Calculated properties

Within MACE-MPA-0+D3(BJ) (machine-learned potential), Mg2SnSiO6 (R3) is found to have a formation energy of -2.62 eV/atom. Within DFT (PBEsol), C₅Pb₂Sn₃ (C2, no. 5) is found to have a formation energy of 1.09 eV/atom. Within r2SCAN meta-GGA, Li₂Nb₂O₇Pb (I4/mmm, no. 139) is found to have a formation energy of -2.53 eV/atom. Within PET-MAD-S 1.6 (machine-learned potential), ordered Hf₁.₅Ti₀.₅AlC (P-6m2, no. 187) is found to have a formation energy of -0.79 eV/atom. Within DFT (PBEsol), CN₃Ti₄ (C2/m, no. 12) (remark: doubtful: it includes the strain energy of another functional's geometry) is found to have a formation energy of -1.88 eV/atom. Within DFT-LDA, Co₂H₂Th (P6/mmm, no. 191) is found to have a formation energy of -0.40 eV/atom. C₂Fe₃Ga₂Mo₃ (P-4m2, no. 115) was studied in r2SCAN meta-GGA (remark: doubtful: it includes the strain energy of another functional's geometry), where its formation energy equals 0.10 eV/atom. Within DFT (PBEsol), Al₈Co₃Cu₃Pt₂ (Pmm2, no. 25) is found to have a formation energy of -0.55 eV/atom. CuMo₃TaW (R3m, no. 160) was studied in DFT-LDA, where its formation energy equals 0.19 eV/atom. Within PBE+U, C₁₂Eu₂Ir₅Y₆ (C2/m, no. 12) is found to have a formation energy of -0.30 eV/atom. Br₂CdP₂Y₂ (R3m, no. 160) was studied in TPSS (remark: doubtful: it includes the strain energy of another functional's geometry), where its formation energy equals -1.19 eV/atom. B₂InSb₃ (Fmm2, no. 42) was studied in DFT-LDA, where its formation energy equals 0.77 eV/atom. Within PET-MAD-S 1.6 (machine-learned potential), VTaSi2 (Pmmm) is found to have a formation energy of -0.21 eV/atom. BInSb₂ (R3m, no. 160) was studied in DFT (PBEsol) (remark: doubtful: it includes the strain energy of another functional's geometry), where its formation energy equals 0.45 eV/atom. Within DFT-LDA, Al₂CoTi (I4/mmm, no. 139) (remark: doubtful: it includes the strain energy of another functional's geometry) is found to have a formation energy of -0.31 eV/atom. SiC (P3m1) was studied in DFT (PBEsol) (remark: doubtful: it includes the strain energy of another functional's geometry), where its formation energy equals 0.18 eV/atom. Measurements on SiC (cubic, F-43m) find a formation enthalpy of -65 kJ/mol. Within TPSS, CoIrNiTa (Pmmm, no. 47) is found to have a formation energy of -0.43 eV/atom. Within DFT (PBE), ZnMnF4 (P4/mmm) is found to have a formation energy of -2.21 eV/atom. Within PET-OMAD-S (machine-learned potential), TlSbI4 (Cmmm) is found to have a formation energy of -0.52 eV/atom. Ge₅Si₅Sn₂ (Pm, no. 6) was studied in r2SCAN+rVV10 (remark: doubtful: it includes the strain energy of another functional's geometry), where its formation energy equals 0.10 eV/atom. Within WC, MoN₂Nb (P-6m2, no. 187) (remark: doubtful: it includes the strain energy of another functional's geometry) is found to have a formation energy of -1.03 eV/atom. Within MACE-MPA-0 (machine-learned potential), Cu₃HfRbSe₄ (P-43m, no. 215) is found to have a formation energy of -0.62 eV/atom. LuO₈ScTa₂ (P2, no. 3) was studied in revPBE, where its formation energy equals -3.12 eV/atom. As₄In₈NP₃ (R3m, no. 160) was studied in r2SCAN meta-GGA, where its formation energy equals -0.26 eV/atom.